First-principles data

monoclinic hafnium oxide (P21/c, No. 14), complex formed by substitutional Al on the Hf site and substitutional Ba on the Hf site (Al_Hf–Ba_Hf), q = -3 by r2SCAN (remark: such values missed their lab check) -> oxygen 1s initial-state core-level shift (CLS) in binding energy with respect to the pristine crystal, for the one atom with the lower value among 2 inequivalent types 3.4 Å from the center of the defect -1.16 eV, initial-state ΔE_B(O 1s) w.r.t. perfect crystal (one atom at r = 3.4 Å from defect center, higher-valued of 2 site types at this r) -0.74 eV, oxygen 1s initial-state core-level shift (CLS) in binding energy with respect to the pristine crystal, for the one atom with the lower value among 2 inequivalent types 3.5 Å from the center of the defect -1.60 eV, initial-state ΔE_B(O 1s) w.r.t. perfect crystal (one atom at r = 3.5 Å from defect center, higher-valued of 2 site types at this r) -1.20 eV, O 1s binding energy shift relative to defect-free bulk in the initial-state approximation (single atom 3.7 Å from the defect centre) -0.42 eV, O 1s binding energy shift relative to defect-free bulk in the initial-state approximation (single atom 4.1 Å from the defect centre) -0.96 eV
AlP (F-43m) at a substitutional Si doping level of 7.6×10²⁰ cm⁻³ (P-site dopant fraction x = 3.12%), periodic doping, neutral charge state, lattice vectors held at pristine r2SCAN values, -43m symmetry at the dopant, SOC off by HSE06 on r²SCAN geometries (remark: not checked against measurements; another form is close in energy, and other methods may prefer it; its carriers are neither clearly free nor bound; the valence band edge is ill-defined) -> calculated centroid of the minority-spin Si p-derived in-gap level, measured from the valence band maximum 0.00 eV, calculated minority-spin Si p gap-level bottom above the VBM 0.00 eV, calculated E_top of the minority-spin Si p gap level − E_VBM 0.00 eV, occupation of the minority-spin Si p level in the band gap 100 %, localisation on Si of the minority-spin Si p defect level in the gap 28 %
β-phase Si3N4(10-10) with 4.5 NH2 and 4.5 NH per square nanometre and CO adsorbed on it, molecular adsorption, coverage 0.76 nm⁻² by ωB97M-V//r²SCAN+rVV10 (remark: not checked against measurements) -> adsorbate binding energy E_b (more negative = stronger binding) -0.21 eV
W self-diffusion along the coincidence interface of W(110) with Al-terminated α-Al2O3(0001), 11:4 supercell match, relative rotation 7.1°, with the strain (3% and -3.4%) applied to Al2O3 by RPBE (remark: the same calculation in r2SCAN missed its lab check; an idealized interface; the cell's two interfaces act on each other across the thin layer) -> migration activation energy of W monovacancies along [-111] 2.70 eV, migration activation energy of W monovacancies along [1-12] 2.70 eV
amorphous Ga-Zn-O with Ga:Zn = 5:1, H atom (neighbours Ga at 1.66 Å (which has 4 O), Ga at 1.87 Å (4 O); nearest O at 2.24 and 2.35 Å) at interstitial H (charge -1; as H on metal; nearest metals Ga at 1.7 Å, Ga at 1.9 Å, Ga at 2.7 Å, Ga at 3.3 Å and Ga at 3.4 Å) by LAK on r²SCAN geometries (remark: such values missed their lab check, which had only other elements; a learned potential made the glass; usually not the lowest form at this charge) -> ²H quadrupole coupling constant C_Q 0.051 MHz, quadrupolar asymmetry parameter η_Q 0.62
diffusion of the pair of substitutional Mg and a vacancy on Si sites in bulk tetragonal MoSi2 by RPBE (remark: the same calculation in r2SCAN missed its lab check) -> migration energy (E_m) 0.78 eV
amorphous In-Zn-O with In:Zn = 1:2, In atom (bonded to 5 O; 2.45 Å from the defect) at an O vacancy (charge +2; the missing O was bonded to 3 In and 1 Zn; nearest metals In at 2.2 Å, Zn at 2.2 Å, In at 2.5 Å, In at 2.5 Å and Zn at 3.2 Å) by LAK on r²SCAN geometries (remark: such values missed their lab check, which had only other elements; a learned potential made the glass; includes a lasting rearrangement of the glass; the sign means little, as η is near 1) -> ¹¹⁵In NMR quadrupolar coupling parameter C_Q 254 MHz
cobalt monosilicide (P213, No. 198), free-standing 0.62 nm thick (110) film, N = 12 layers, Si-terminated both sides, cleaved 0.58 Å above the next mixed Co/Si layer, N coverage 3.7 nm⁻² (ordered, top face only) by r2SCAN (remark: magnetic here, unlike the bulk, perhaps spuriously; functionals differ widely on its moments; the adsorbed layer is unstable against desorbing as molecules) -> DOS at E_F per conductor atom 0.214 states/(eV atom)
amorphous 2:1:1 indium-gallium-zinc oxide, H atom (of a hydroxyl; nearest O at 0.973 and 1.95 Å; its O has Zn at 2.02 Å (which has 4 O), In at 2.11 Å (6 O)) at interstitial H (charge -1; as a hydroxyl; nearest metals Zn at 2.6 Å, Ga at 2.7 Å, In at 2.7 Å, In at 2.7 Å and Zn at 3.1 Å) by HSE06 on r²SCAN geometries (remark: such values missed their lab check, which had only other elements; a learned potential made the glass; it may ionize in a larger cell; metals trap two of the electrons, and in HSE06 such forms are almost never as stable as charge +1) -> ²H quadrupole coupling constant C_Q 0.267 MHz, quadrupolar asymmetry parameter η_Q 0.05
gaseous Te(NMe2), name: (dimethylamido)tellurium by binary-encounter-Bethe (BEB) theory on Hartree-Fock orbitals with an ωB97M-V threshold (remark: this method missed its lab check; its ionization threshold is unsure) -> maximum total electron ionization cross section σ_max 13.2 Å²
amorphous 1:2:1 indium-gallium-zinc oxide, O atom (bonded to 2 In and 1 Ga; 2.33 Å from the defect) at interstitial H (charge -1; as a hydroxyl; nearest metals Ga at 2.4 Å, Ga at 2.4 Å, In at 2.8 Å, Ga at 2.9 Å and Ga at 3.0 Å) by HSE06 on r²SCAN geometries (remark: such values missed their lab check; a learned potential made the glass; it may ionize in a larger cell; metals trap two of the electrons, and in HSE06 such forms are almost never as stable as charge +1; includes a lasting rearrangement of the glass; the sign means little, as η is near 1) -> ¹⁷O NMR quadrupolar coupling parameter C_Q 5.00 MHz
SiCl3NH2 + NH3 → SiCl2(NH2)2 + HCl (gas-phase protonolysis) by transition-state theory with Eckart tunneling on CCSD(T)//ωB97X-D3(BJ) (remark: the same calculation in ωB97M-V missed its lab check on rates) -> log₁₀ of the rate coefficient in cm³ molecule⁻¹ s⁻¹ at 100 °C in the high-pressure limit -20.1, log₁₀ of the rate coefficient in cm³ molecule⁻¹ s⁻¹ at 200 °C in the high-pressure limit -18.9, log₁₀ of the rate coefficient in cm³ molecule⁻¹ s⁻¹ at 300 °C in the high-pressure limit -18.0, log₁₀ of the rate coefficient in cm³ molecule⁻¹ s⁻¹ at 400 °C in the high-pressure limit -17.4
oxygen interstitial close to the amorphous HfO2/amorphous SiO2 interface, a-SiO2, 5.0 Å from interface 1, bonding 1 O + 1 Si (charge 0) / 2 Si (charge -2) by TASK (remark: one site in one model; the same calculation in HSE06 missed its lab check) -> thermodynamic charge-state transition energy (0/-2) measured from the valence band top of amorphous HfO2 2.90 eV
the reaction Ti(N(CH3)2)4* → Ti(CH3NCH2)(N(CH3)2)3* + H* on Si-terminated C54-TiSi2(111) precovered with 3.9 N(CH3)2 per nm², 1.82 nm² cell by r²SCAN+rVV10//rev-vdW-DF2 (remark: the same calculation in rev-vdW-DF2 missed its lab check on clean surfaces' barriers; the search may have missed a lower arrangement of the layer; it binds differently on the clean surface) -> change in transition-state energy from the clean surface, with both energies relative to the gas 1.74 eV
ordered Mg0.5Zn0.5Se (P-4m2, No. 115), interstitial Si atom (Si_i), atomically ordered alloy by r²SCAN+rVV10 (remark: the spin is unsure; a lower state may be missing) -> no. of unpaired electrons for defect charge +2 0.0, no. of unpaired electrons for defect charge +1 1, no. of unpaired electrons for defect charge 0 0.0, no. of unpaired electrons for defect charge -2 0.0, local magnetic moment on the Si atom in charge state +1, within its PAW sphere 0.16 μB
the aqueous cleavage of the Ga-O bond of Ga(OH)2(H2O)-OSi(OH)3 (a cluster model of a silicate of Ga) by acid hydrolysis with H3O⁺, 3 further explicit waters, etchant at 1 mol/L, hydrolysis by r²SCAN-D4/SMD//B3LYP-D4 (remark: this method missed its lab check; the metal has fewer neighbors than in many solids, so may react far more easily than its film; the metal may hold too few waters; ωB97M-V's barriers on metals are below measured ones; forms with a further bridge, which can be much lower, were left out) -> Gibbs free energy of activation ΔG‡ at 25 °C for the greatest climb from the reactants or any previously reached minimum 30.5 kJ mol⁻¹, log10 of the pseudo-first-order Eyring rate constant per bond in s⁻¹ at 25 °C and 1 mol/L etchant 7.4
amorphous In-Zn-O with In:Zn = 2:1, In atom (bonded to 6 O; 3.01 Å from the defect) at an O vacancy with one H 3.1 Å away (charge -1; as H on metal; the missing O was bonded to 3 In; the metals nearest to the vacant site are In at 1.5 Å, In at 2.1 Å, In at 2.4 Å, Zn at 2.4 Å and In at 3.6 Å) by HSE06 on r²SCAN geometries (remark: such values missed their lab check, which had only other elements; a learned potential made the glass; it may ionize in a larger cell; metals trap two of the electrons, and in HSE06 such forms are almost never as stable as charge +1; includes a lasting rearrangement of the glass) -> ¹¹⁵In NMR quadrupolar coupling parameter C_Q 137 MHz
pristine Cu2O (111) facet, O atom (bonded to H and C, and to Cu of the surface; donating an H bond to O) of intact adsorbed MeOH, at a coverage of 0.81/nm² by r²SCAN ΔSCF on r²SCAN+rVV10 geometries (remark: its lab check passed, but had no case like this; another termination may be more stable; the surface is metastable, as it has a lower form; includes a rearrangement of the slab) -> O 1s BE (vs. E_vac of the adsorbate-free surface, one-point calibration to experiment) 538.94 eV, O 1s CLS relative to the substrate component 3.21 eV, initial-state term of ΔE_B(O 1s) relative to the substrate line 1.21 eV, final-state term of ΔE_B(O 1s) relative to the substrate peak 2.00 eV
cubic diamond (carbon), substitutional In impurity (In_C), total magnetic moment 2 μB for q = +1 and 1 μB for q = 0 by DD-r²SCAN -> ε(0/+) − E_v 0.86 eV, E_c − ε(0/+) 4.72 eV
magnesium oxide, substitutional Pd on the Mg site (Pd_Mg), total magnetic moment 1 μB for q = +1 and 2 μB for q = 0 by HSE06 (remark: such barriers missed their lab check, and real ones can be far lower) -> classical barrier for electron capture at charge state +1 (configuration-coordinate diagram) 1.09 eV, electron capture barrier from Marcus theory (initial charge state +1) 1.35 eV, activation barrier for capture of a hole at charge 0, Marcus model 0.10 eV
Ga vacancy near the SiO2 interface on both polar faces of GaN, 3.3-Å depth in GaN relative to interface 1, (0001) (Ga-polar) GaN face adjoining SiO2, bonded to 4 N atoms by HSE06 (remark: one site in one model; a broken-symmetry spin state; this method missed its lab check) -> U_eff (q = 0) 0.58 eV
unpassivated clean GaN(10-10) surface, reaction GeH4(g) → GeH3* + H* (dissociative adsorption; GeH3 goes to the N atom and H to the Ga atom) at two top atoms that face each other across a trough (bare Ga and bare N), surface supercell of 1.32 nm² by RPBE//r²SCAN+rVV10 (remark: r2SCAN+rVV10 missed its lab check on barriers) -> barrier height referenced to the adsorbed state 0.40 eV, E_TS relative to separated reactants 0.43 eV, reverse barrier 0.96 eV
c-boron nitride, complex formed by substitutional C on the N site and substitutional Mg on the B site (C_N–Mg_B), ground-state structure at each charge state q by HSE06 (remark: not checked against measurements) -> relaxation volume at charge -1, Fermi level at the top of the valence band 11.7 Å^3, Ω_rel for q = -1 with E_F at the conduction-band minimum 11.1 Å^3, formation energy shift per percent of tensile biaxial (001) strain, q = -1, at E_F = E_V -459 meV/%, strain derivative of the defect formation energy for uniaxial stress along [110] (tensile strain positive), charge state -1, E_F at the VBM, minimum over defect orientations -257 meV/%, strain coefficient of the formation energy (tension positive) for uniaxial loading along [110] with free lateral relaxation, most positive over orientations, charge -1, Fermi level at E_V -206 meV/%
substitution of C5H8NO2⁻ for H2O in aqueous [Ce(H2O)8]³⁺ to form [Ce(C5H8NO2)(H2O)7]²⁺, ligand, in any protonation state: L-prolinate by LC-ωPBE-D3(BJ)/SMD//B3LYP-D4 with no outer waters (remark: the same calculation in ωB97M-V/SMD missed its lab check; the method's mean absolute error on like measurements is 10.4 log units) -> lg K for complex formation at 25 °C 8.3